When phosphorus at the tellurium position (P<sub>Te</sub>) (next to 3 Cd and 1 Zn) in CdSe<sub>2</sub>Te<sub>3</sub>Zn<sub>4</sub> (space group Cm, No. 8) (substituted fraction x = 1/9) is calculated with HSE06, the calculated energy separation between the highest filled and lowest empty states is 0.000 eV.

We ran HSE06 on neutral interstitial ruthenium (Ru<sub>i</sub>) in KO<sub>6</sub>RuTe (space group P312, No. 149) (calculated in a cell of 27 atoms) (remark: not the ground state) and found that its calculated energy separation between the highest filled and lowest empty states is 1.107 eV, its total magnetization of the cell is 7 μ_B and its maximum site-projected spin moment is 1.533 μ_B.

When AlAsCa<sub>2</sub>Ge (space group P-1, No. 2) is calculated with PBEsol, the calculated energy separation between the highest filled and lowest empty states is 0.000 eV.

We ran HSE06 on a neutral vacant oxygen site (Va<sub>O</sub>) (site 7 of 8) in LiO<sub>8</sub>V<sub>3</sub> (space group P2<sub>1</sub>/m, No. 11) (calculated in a cell of 48 atoms) and found that its calculated energy separation between the highest filled and lowest empty states is 0.000 eV, its total magnetization of the cell is 2 μ_B and its maximum site-projected spin moment is 1.102 μ_B.

When antimony at the sulfur position (Sb<sub>S</sub>) (site 2 of 2) in Cd<sub>4</sub>S<sub>3</sub>Te (space group P-4m2, No. 115) (substituted fraction x = 1/12) is calculated with M08-SO, the calculated energy separation between the highest filled and lowest empty states is 0.000 eV.

We ran MS-B86bl on Ga3NPAs (space group P3m1) and found that its calculated energy separation between the highest filled and lowest empty states is 0.000 eV.

When Pd substituting for In in CuAu-ordered CuInS2 (space group P-4m2) (1 in 8) is calculated with SOGGA (remark: doubtful: the moment doesn't fit the electron count, so bands are partly filled on this k-mesh), the calculated energy separation between the highest filled and lowest empty states is 0.000 eV.

We ran PBEsol on a neutral vacant bismuth site (Va<sub>Bi</sub>) (site 2 of 3) in Bi<sub>4</sub>MgO<sub>8</sub> (space group P-1, No. 2) (calculated in a cell of 26 atoms) and found that its calculated energy separation between the highest filled and lowest empty states is 0.000 eV.

When lead at the germanium position (Pb<sub>Ge</sub>) (site 2 of 3) in Ge<sub>6</sub>SiSn (space group I-4, No. 82) (substituted fraction x = 1/24) is calculated with LDA, the calculated energy separation between the highest filled and lowest empty states is 0.000 eV.

We ran HSE06+D3(BJ) on phosphorus at the selenium position (P<sub>Se</sub>) (site 2 of 5) in S<sub>3</sub>Se<sub>5</sub>Sn<sub>4</sub> (space group P3m1, No. 156) (substituted fraction x = 1/15) and found that its calculated energy separation between the highest filled and lowest empty states is 0.558 eV, its total magnetization of the cell is 1 μ_B and its maximum site-projected spin moment is 0.289 μ_B.

When antimony at the selenium position (Sb<sub>Se</sub>) in Fr<sub>3</sub>SeTe (space group P3, No. 143) (substituted fraction x = 1/6) is calculated with SCAN0, the calculated energy separation between the highest filled and lowest empty states is 1.714 eV, the total magnetization of the cell is 1 μ_B and the maximum site-projected spin moment is 0.457 μ_B.

We ran HSE06 on gold at the magnesium position (Au<sub>Mg</sub>) in F<sub>6</sub>MgTi (space group Fm-3m, No. 225) (substituted fraction x = 1/8) and found that its calculated energy separation between the highest filled and lowest empty states is 3.057 eV, its total magnetization of the cell is 1 μ_B and its maximum site-projected spin moment is 0.694 μ_B.